Calculated properties

amorphous SiO2 with 4.1 OH per nm², reaction O-H* + O-VOCl2* → (O)2VOCl* + HCl (later ligand exchange; following O-H* + VOCl3 → O-VOCl2* + HCl; the grafted V is bonded to one O of the surface), 1.45 nm² cell by transition-state theory on rev-vdW-DF2//r2SCAN+rVV10 (remark: r2SCAN+rVV10 missed its lab check on barriers; one patch of a glass that a learned potential made) -> log₁₀ of the first-order rate constant for crossing the barrier from the start of the path, in s⁻¹, at 100 °C 4.5, log₁₀ of the first-order rate constant for crossing the barrier from the start of the path, in s⁻¹, at 200 °C 6.0, log₁₀ of the first-order rate constant for crossing the barrier from the start of the path, in s⁻¹, at 300 °C 6.9, log₁₀ of the first-order rate constant for crossing the barrier from the start of the path, in s⁻¹, at 400 °C 7.6
hydroxylated alpha-Al2O3(0001) (5.1 terminal and 5.1 bridging OH per nm²), reaction O-H* + SiH3(NiPr2) → O-SiH3* + HNiPr2 (first ligand exchange), 1.37 nm² supercell by transition-state theory on ωB97M-V//r2SCAN+rVV10 (remark: r2SCAN+rVV10 missed its lab check on barriers) -> log10 k (s⁻¹) for barrier crossing from the adsorbed state, 100 °C 1.9, log10 k (s⁻¹) for barrier crossing from the adsorbed state, 200 °C 4.2, log10 k (s⁻¹) for barrier crossing from the adsorbed state, 300 °C 5.7, log10 k (s⁻¹) for barrier crossing from the adsorbed state, 400 °C 6.7
clean Si(001) 2×1, reaction PH2C(CH3)3(g) → PHC(CH3)3* + H* (dissociative adsorption) at neighbouring atoms of two dimers in one row (bare Si and bare Si), 2.36 nm² supercell by transition-state theory on RPBE//r2SCAN+rVV10 (remark: r2SCAN+rVV10 missed its lab check on barriers; the path was followed in a higher electronic state) -> log10 k (s⁻¹) for barrier crossing from the adsorbed state, 400 °C 10.9, log10 k (s⁻¹) for barrier crossing from the adsorbed state, 600 °C 11.4, log10 k (s⁻¹) for barrier crossing from the adsorbed state, 800 °C 11.7
β-Si3N4(0001) with 6.0 NH2 and 6.0 NH per nm², reaction Al-N-H* + Ti(NMe2)4 → Al-N-Ti(NMe2)3* + HNMe2 (next cycle's ligand exchange; following N-H* + AlMe3 → N-AlMe2* + CH4 and then N-AlMe2* + NH3 → N-AlMe(NH2)* + CH4 and then N-AlMe(NH2)* + NH3 → N-Al(NH2)2* + CH4; the grafted Al is bonded to one N and two NH2 of the surface), 1.50 nm² cell by transition-state theory on HSE06-D3(BJ)//r2SCAN+rVV10 (remark: r2SCAN+rVV10 missed its lab check on barriers) -> log10 k for the surface reaction of the adsorbed reactant (k in s⁻¹, 100 °C) 4.2, log10 k for the surface reaction of the adsorbed reactant (k in s⁻¹, 200 °C) 5.9, log10 k for the surface reaction of the adsorbed reactant (k in s⁻¹, 300 °C) 6.9, log10 k for the surface reaction of the adsorbed reactant (k in s⁻¹, 400 °C) 7.6
Ge(100)-2×1 with the dangling bond of every dimer atom saturated by one H, etch step (*Ge)2Ge(OH)2 + H2O(g) + H2O(g) → (*Ge)Ge(OH)3 + *GeH + H2O(g) (H2O breaking the Ge-Ge back bond, with a second H2O as the proton's relay; once the site has reacted with 1 H2O), cell area 1.28 nm² by transition-state theory on r2SCAN+rVV10 (remark: this method missed its lab check on barriers) -> log₁₀ of the surface reaction rate constant k (s⁻¹) from the adsorbed state at 25 °C -22.9, log₁₀ of the surface reaction rate constant k (s⁻¹) from the adsorbed state at 250 °C -8.0, log₁₀ of the surface reaction rate constant k (s⁻¹) from the adsorbed state at 600 °C -0.1
otherwise uncovered (110) surface of InP, reaction Cl* + H* → HCl(g) (recombinative desorption) at two bonded surface atoms (In-Cl and P-H), 1.47 nm² supercell by transition-state theory on ωB97M-V//r2SCAN+rVV10 (remark: r2SCAN+rVV10 missed its lab check on barriers) -> log k (base 10, s⁻¹), 400 °C 1.2, log k (base 10, s⁻¹), 550 °C 3.4, log k (base 10, s⁻¹), 700 °C 4.8